Relaxed structures from a DFT study of one impact of a neutral 50 eV Ar atom on α-quartz SiO2(0001) with 9.7 geminal silanols per nm², after 9.7 exchanges per nm² of OH for F; incident along the normal, on a line that passes 1.19 Å from F 1.3 Å above the top and 1.39 Å from Si at the top

They can include metastable forms, forms that only their symmetry keeps from distorting, and reference structures, such as a clean host or a free molecule. Many lattices were held, and may come from another functional. Learned potentials proposed many of the starting structures, and made any amorphous part.

A slab after an impact (14 F, 14 H, 70 O and 35 Si atoms), relaxed in r2SCAN with the first 49 atoms held:
133
Lattice="6.4392 11.153 0 -12.8783 0 0 0 0 23.5" pbc="T T F"
O -7.98 0.035 2
H 0.004 0.703 2.009
O 0.299 1.628 2
H -4.596 2.296 2.009
O -4.301 3.221 2
H -9.195 3.89 2.009
O -8.9 4.815 2
H -0.916 5.483 2.009
O -0.621 6.408 2
H -5.515 7.076 2.009
O -5.221 8.001 2
H 2.764 8.669 2.009
O 3.058 9.595 2
H -1.836 10.263 2.009
H -6.244 0.006 2.192
H -10.844 1.599 2.192
H -2.565 3.192 2.192
H -7.164 4.786 2.192
H 1.115 6.379 2.192
H -3.485 7.972 2.192
H 4.794 9.565 2.192
O -5.337 0.274 2.441
O -9.937 1.867 2.441
O -1.658 3.46 2.441
O -6.257 5.053 2.441
O 2.022 6.647 2.441
O -2.578 8.24 2.441
O -7.177 9.833 2.441
Si -8.772 0.968 3.098
Si -0.493 2.562 3.098
Si -5.092 4.155 3.098
Si 3.187 5.748 3.098
Si -1.413 7.341 3.098
Si -6.012 8.935 3.098
Si 2.267 10.528 3.098
O -3.202 0.513 3.697
O -7.801 2.107 3.697
O 0.478 3.7 3.697
O -4.122 5.293 3.697
O -8.721 6.887 3.697
O -0.442 8.48 3.697
O -5.042 10.073 3.697
O -0.869 1.538 4.291
O -5.468 3.131 4.291
O -10.068 4.724 4.291
O -1.789 6.317 4.291
O -6.388 7.911 4.291
O 1.891 9.504 4.291
O -2.709 11.097 4.291
Si 1.608 3.827 4.844
Si -2.126 0.704 4.881
Si -6.706 2.284 4.889
Si -3.085 5.556 4.903
Si -7.624 7.061 4.884
Si 0.651 8.658 4.885
Si -3.958 10.252 4.891
O -10.63 2.474 5.393
O -2.627 4.083 5.39
O 1.094 7.158 5.424
O 4.731 10.389 5.355
O -6.19 0.863 5.467
O -7.121 5.631 5.45
O -3.473 8.854 5.504
O -2.731 1.565 6.12
O -7.356 3.111 6.122
O -3.729 6.369 6.139
O 4.523 7.854 6.075
O -4.621 11.135 6.087
O 0.077 9.477 6.159
O 0.822 4.541 6.279
Si -2.8 3.089 6.645
Si 4.595 9.377 6.621
Si -10.91 1.463 6.65
Si -7.35 4.623 6.7
Si 0.889 6.254 6.739
Si 0.086 11.004 6.733
Si -3.795 7.88 6.795
O 0.543 1.999 7.225
O -7.781 0.085 7.444
O -8.8 4.861 7.378
O -0.54 6.435 7.421
O 3.177 9.578 7.379
O -4.161 3.289 7.466
O -5.161 8.17 7.517
O -7.012 9.674 7.503
O -1.539 3.518 7.598
Si 0.039 3.453 7.625
O -5.169 0.122 7.807
O -9.813 1.666 7.801
O -6.212 4.863 7.82
O 2.076 6.417 7.788
O -2.529 8.067 7.815
Si -8.53 1.002 8.544
Si -9.493 5.776 8.517
Si -1.283 7.391 8.54
Si 2.546 10.544 8.513
Si -4.927 4.223 8.555
Si -5.997 9.193 8.714
O 0.634 4.094 8.942
O -4.63 10.073 9.04
O -2.775 0.414 9.059
O -7.563 2.191 9.066
O -3.94 5.375 9.101
O -8.543 6.938 9.06
O -0.231 8.507 9.057
O -6.203 7.882 9.716
O -8.939 0.143 9.838
F -0.679 1.674 9.786
O -5.364 3.339 9.834
O -9.924 4.84 9.768
O -1.668 6.451 9.792
O 2.023 9.657 9.763
O -6.976 10.198 9.824
Si -1.458 0.301 10.043
Si 1.644 4.036 10.218
Si 0.852 8.686 10.249
Si -6.556 2.382 10.32
Si -2.896 5.559 10.321
Si -7.51 7.196 10.298
Si -3.682 10.296 10.302
F -10.844 2.559 10.573
F 1.471 7.271 10.592
F -5.947 1.002 10.777
F -2.331 4.161 10.781
F -3.007 8.946 10.779
F -7.114 5.813 10.955
F 4.587 8.017 11.389
F -1.981 0.391 11.53
F -7.321 2.984 11.549
F 0.93 4.668 11.455
F 0.167 9.23 11.548
F -3.593 6.218 11.559
F -4.415 10.89 11.558
